Computed values

With LDA (VWN), we obtain for eta-Cu2In (space group P63/mmc) a density of electronic states g(E) within roughly 0.2 eV on either side of the Fermi level of 0.177 states/eV per atom.
Calculations on RuNiAg2Al6 (space group Amm2) with GGA-PBEsol yield a density of electronic states g(E) within roughly 0.2 eV on either side of the Fermi level of 0.341 states/eV per atom.
Calculations on VNbC2 (space group P-6m2) (at 5 GPa) with HSE06 hybrid DFT yield a density of electronic states g(E) within roughly 0.2 eV on either side of the Fermi level of 0.380 states/eV per atom and an avg. Fermi velocity vF of 5.106 10⁵ m/s.
Calculations on LaAu2CdGa2 (space group P-3m1) (+3% uniaxial strain along [0001], other dimensions held) with mBEEF yield a density of electronic states g(E) within roughly 0.2 eV on either side of the Fermi level of 0.481 states/eV per atom.
With OFR2, we obtain for B2 NiMn (space group Pm-3m) (-0.5% biaxial strain in the (001) plane) a density of electronic states g(E) within roughly 0.2 eV on either side of the Fermi level of 0.691 states/eV per atom, an avg. Fermi velocity vF of 3.424 10⁵ m/s, a spin polarization near the Fermi level of -55.75 %, a maximum site-projected spin moment of 3.623 μ_B, a strain energy of -1.766 meV atom⁻¹ and an average in-plane stress (tensile positive) of 1.486 GPa.
With GGA-PBEsol, we obtain for HfPtGe (space group P63mc) a density of electronic states g(E) within roughly 0.2 eV on either side of the Fermi level of 0.241 states/eV per atom, an arithmetic mean of the Voigt and Reuss shear moduli of 65.41 GPa, a VRH Young's modulus of 172.7 GPa, a total energy with respect to the Pnma structure of 36.20 meV atom⁻¹, a Voigt-Reuss-Hill Poisson ratio ν_VRH of 0.320 and a longitudinal acoustic velocity (polycrystalline average) of 4.155 km s⁻¹.
With GGA-PBEsol, we obtain for TaNbCN (space group R-3m) a density of electronic states g(E) within roughly 0.2 eV on either side of the Fermi level of 0.288 states/eV per atom.
With r2SCAN-L, we obtain for TiFePt2 (space group I4/mmm) a density of electronic states g(E) within roughly 0.2 eV on either side of the Fermi level of 0.552 states/eV per atom, an avg. Fermi velocity vF of 4.296 10⁵ m/s, a spin polarization near the Fermi level of -23.56 % and a maximum site-projected spin moment of 2.776 μ_B.
Calculations on ZrW2C2 (space group Immm) with r2SCAN+SOC yield a density of electronic states g(E) within roughly 0.2 eV on either side of the Fermi level of 0.450 states/eV per atom.
Calculations on VFeCoAg (space group Pmmm) with DFT-LDA (remark: doubtful) yield a density of electronic states g(E) within roughly 0.2 eV on either side of the Fermi level of 0.799 states/eV per atom, an avg. Fermi velocity vF of 2.004 10⁵ m/s, a spin polarization near the Fermi level of -80.78 %, a maximum site-projected spin moment of 1.286 μ_B, a MAE per atom (> 0 for easy axis) of 0.002 meV atom⁻¹ and a MAE density (easy axis if positive) of 0.030 MJ/m³.
Calculations on Ta4N5 (space group I4/m) (-4.5% uniaxial strain along [100]) with SCAN+rVV10 yield a density of electronic states g(E) within roughly 0.2 eV on either side of the Fermi level of 0.153 states/eV per atom.
With OFR2, we obtain for TiCo4Pt (space group F-43m) (-1.5% biaxial strain in the (111) plane, other dimensions held) (remark: doubtful) a density of electronic states g(E) within roughly 0.2 eV on either side of the Fermi level of 1.335 states/eV per atom, a spin polarization near the Fermi level of -71.37 % and a maximum site-projected spin moment of 1.498 μ_B.
With WC, we obtain for CdAg3 (space group P63/mmc) (on the lattice of PdAg3) a density of electronic states g(E) within roughly 0.2 eV on either side of the Fermi level of 0.246 states/eV per atom.
Calculations on BaSrMg2In6 (space group C222) (-3% biaxial strain in the (001) plane) with HSE06 hybrid DFT yield a density of electronic states g(E) within roughly 0.2 eV on either side of the Fermi level of 0.269 states/eV per atom, a strain energy of 15.29 meV atom⁻¹ and an average in-plane stress (tensile positive) of -2.989 GPa.
With r2SCAN meta-GGA, we obtain for InBAs2 (space group P3m1) a density of electronic states g(E) within roughly 0.2 eV on either side of the Fermi level of 0.118 states/eV per atom.
Calculations on Ni3In2Te2 (space group C2/m) with vdW-DF-C09 yield a density of electronic states g(E) within roughly 0.2 eV on either side of the Fermi level of 0.492 states/eV per atom.